Computed values

| Compound | Symmetry | Case | Theory | Remark | Result |
|---|---|---|---|---|---|
| W2MoSi6 | Fmmm | - | PBEsol | doubtful | density of states within about 0.2 eV of the Fermi level 0.084 states/eV per atom |
| NbZrO4 | P4/mmm | - | PBE | - | density of states within about 0.2 eV of the Fermi level 0.755 states/eV per atom |
| palladium | - | -3% biaxial strain in the (110) plane | revPBE | - | density of states within about 0.2 eV of the Fermi level 1.901 states/eV per atom; mean Fermi velocity 3.293 10⁵ m/s |
| NbZr2N3 | P-3m1 | - | PBE | - | density of states within about 0.2 eV of the Fermi level 0.367 states/eV per atom |
| SiC | P-6m2 | - | PBEsol | - | density of states within about 0.2 eV of the Fermi level 0.282 states/eV per atom; mean Fermi velocity 10.90 10⁵ m/s; energy relative to the Pmma structure 788.6 meV/atom |
| ScGe2TaS6 | Fm-3m | - | PBEsol | - | density of states within about 0.2 eV of the Fermi level 0.348 states/eV per atom |
| La2ScHf | Pmm2 | - | SCAN | - | density of states within about 0.2 eV of the Fermi level 1.484 states/eV per atom; mean Fermi velocity 2.038 10⁵ m/s |
| Pd3CoSe2Te2 | P3m1 | +2.4% biaxial strain in the (0001) plane | r2SCAN+rVV10 | - | density of states within about 0.2 eV of the Fermi level 0.707 states/eV per atom |
| W3Ta | P2/m | - | revTPSS | - | density of states within about 0.2 eV of the Fermi level 0.345 states/eV per atom; mean Fermi velocity 7.683 10⁵ m/s |
| Ga2AsSb | P3m1 | on the lattice of In2AsSb | PBEsol | doubtful | density of states within about 0.2 eV of the Fermi level 0.070 states/eV per atom |
| Ti2TaNb2N5 | C2/m | +2% biaxial strain in the (010) plane | vdW-DF2 | - | density of states within about 0.2 eV of the Fermi level 0.442 states/eV per atom |
| Co2NiAg | Pmm2 | - | optB88-vdW | - | density of states within about 0.2 eV of the Fermi level 1.175 states/eV per atom; mean Fermi velocity 2.346 10⁵ m/s; spin polarisation near the Fermi level -71.77 %; largest spin moment on one atom 1.643 μB |
| SbVTe4 | P-6m2 | - | PBE+D3(BJ) | - | density of states within about 0.2 eV of the Fermi level 0.506 states/eV per atom; spin polarisation near the Fermi level -26.95 %; largest spin moment on one atom 0.911 μB |
| WAl2 | I4/mmm | - | PBE | - | density of states within about 0.2 eV of the Fermi level 0.794 states/eV per atom; mean Fermi velocity 3.789 10⁵ m/s |
| Cu2Cd2N | P4/mmm | at 6 GPa | AM05 | - | density of states within about 0.2 eV of the Fermi level 0.356 states/eV per atom |
| Fe2RuPd2Ni3 | Pmm2 | - | LAK | - | density of states within about 0.2 eV of the Fermi level 0.481 states/eV per atom; spin polarisation near the Fermi level -40.04 %; largest spin moment on one atom 3.372 μB |
| Sn2Si3CGe4 | R3m | at 6 GPa | PBEsol | - | density of states within about 0.2 eV of the Fermi level 0.168 states/eV per atom |
| Sn2CGe | P3m1 | - | PBE | doubtful | density of states within about 0.2 eV of the Fermi level 0.120 states/eV per atom |
| hcp elemental iron | - | - | BLYP | doubtful | density of states within about 0.2 eV of the Fermi level 1.317 states/eV per atom; mean Fermi velocity 3.466 10⁵ m/s |
| Li2NbBiSe6 | R-3 | at 3 GPa | r2SCAN | - | density of states within about 0.2 eV of the Fermi level 0.497 states/eV per atom |
| ReSSe | P6_3mc | at 4 GPa | r2SCAN | doubtful: the k-mesh, or the interpolation on it, may be too coarse | density of states within about 0.2 eV of the Fermi level 0.661 states/eV per atom |
| tistarite (dititanium trioxide) | - | +0.5% uniaxial strain along [0001] | rVV10 | doubtful | density of states within about 0.2 eV of the Fermi level 0.459 states/eV per atom |
| titanium disulphide | P-3m1 | - | r2SCAN | - | density of states within about 0.2 eV of the Fermi level 0.103 states/eV per atom |
| TaTiS3Te | P3m1 | on the lattice of TaMoS3Te | PBEsol | - | density of states within about 0.2 eV of the Fermi level 0.693 states/eV per atom |